Pt4Co3V2 [C2/m]
functional: DFT-r2SCAN
total DOS at the Fermi energy calculated with SOC: 0.79 per eV per atom
cohesive energy with SOC: 5.21 eV/atom

ZnInAlTeSe3 [P1]
functional: r2SCAN+rVV10
volume: 26.9 A^3/atom

InKAs2O7 [P-1]
functional: DFT-r2SCAN
elastic stiffness C11: 67.4 GPa
elastic stiffness C12: 23.4 GPa
elastic stiffness C13: 32.3 GPa
elastic stiffness C22: 82.9 GPa
elastic stiffness C23: 10.9 GPa
elastic stiffness C33: 68.2 GPa

La3ScIr8 [R3m]
functional: DFT-r2SCAN
bare intraband plasma frequency ħω_p: 2.30 eV
smallest principal value of unscreened ħω_p: 2.24 eV
first (lowest) plasmon energy: 12.61 eV
quasi-static Q_LSPR (−ε_1/ε_2) at 633 nm: 0.41
total solar absorptance of an opaque surface: 34 %
luminous transmittance T_lum for a 10 nm thin film: 16 %

CoNi2K2O6 [C2/m]
functional: r2SCAN+U
energy above the hull (EAH): 50 meV/atom
D_calc: 4.36 g/cm3

MoB2O6 [Ibam]
functional: DFT-r2SCAN
B–O nearest-neighbor distance: 1.39 Å
Mo–O nearest-neighbor distance: 1.77 Å

Ni3Sc2Ge4 [Cmce]
functional: DFT-r2SCAN
volume: 14.7 A^3/atom

Rb3Al2H9 [P63/mmc]
functional: DFT-r2SCAN
G-modulus: 10.6 GPa
E: 26.4 GPa
Poisson's ratio: 0.24
D_calc: 2.41 g/cm3
bulk modulus −V(∂P/∂V): 17.2 GPa
universal anisotropy index A^U: 0.16

NbNaON [Pbcm]
functional: DFT-HSE06
theoretical electronic band gap: 0.00 eV

Pu2LiRb3Se6 [C2/m]
functional: r2SCAN+rVV10
absolute difference between majority- and minority-spin VBM energies: 0.56 eV
onset of opposite-spin states above the bottom of the conduction band: 1.64 eV

C16H24N6O10 [P-1]
functional: DFT-HSE06
theoretical lowest direct bandgap: 2.16 eV
theoretical band gap with SOC: 2.14 eV

NbTaO5 [Cc]
functional: DFT-r2SCAN
hole effective mass at 6 degrees from the direction perpendicular to the ab plane: 2.4 m_e
b-axis hole mass m_h,b: 2.6 m_e
hole mass 6° off the a-axis: 4.0 m_e

AuPd2SrGe [P4/nmm]
functional: DFT-r2SCAN
resistivity–mean free path product along the worst axis: 23.0 ×10⁻¹⁶ Ω m²

AgNi(SO4)F [P-1]
functional: r2SCAN+U
elastic stiffness C45: 12.2 GPa
elastic stiffness C46: 8.9 GPa
elastic stiffness C56: 0.4 GPa

SnGaAgTe4 [I-4]
functional: r2SCAN+rVV10
energy above the hull (EAH): 11 meV/atom
cohesive energy of the solid: 3.06 eV/atom
D_calc: 5.83 g/cm3
heat of formation with spin-orbit effects included: -0.244 eV/atom

Al2Se3O9 [P6_3/m]
functional: DFT-r2SCAN
E(VB) − E(VB−1): 0.00 eV

TlCuVCl5 [C2/c]
functional: r2SCAN+U+rVV10
energy above the hull (EAH): 31 meV/atom
D_calc: 4.33 g/cm3
heat of formation with spin-orbit effects included: -1.152 eV/atom

GaBr3 [P2_1/c]
functional: r2SCAN+rVV10
linear pressure coefficient of E_g: -106 meV/GPa
theoretical V(dE_g/dV): 1.04 eV
theoretical hydrostatic deformation potential of the lowest direct gap (dE/d ln V): 1.11 eV
bulk modulus −V(∂P/∂V): 9.8 GPa

Sr2BiFeO5 [Cmc21]
functional: r2SCAN+U
ΔH_f: -2.24 eV/atom

Fe6Y12Ge [Im-3]
functional: DFT-r2SCAN
Y 4d projected DOS at the Fermi level (states/eV per Y atom): 0.83
Fe 3d projected DOS at the Fermi level (states/eV per Fe atom): 0.64
Ge 4s projected DOS at the Fermi level (states/eV per Ge atom): 0.016
Ge 4p projected DOS at the Fermi level (states/eV per Ge atom): 0.30

VZnCsP6O18 [P1]
functional: r2SCAN+U
electron effective mass: 31.00 m_e

Ru2MnNb [Fm-3m]
functional: DFT-r2SCAN
max. atomic-sphere spin moment m_s: 3.83 Bohr magnetons

InPtRhLa [P-6m2]
functional: DFT-r2SCAN
⟨q_Bader⟩(La): 1.55 e
⟨q_Bader⟩(Rh): -0.84 e
⟨q_Bader⟩(Pt): -1.18 e
⟨q_Bader⟩(In): 0.46 e

Si2BP [I-42d]
functional: DFT-r2SCAN
m_h* (ab plane): 0.33 m_e
c-axis hole mass m_h,c: 0.38 m_e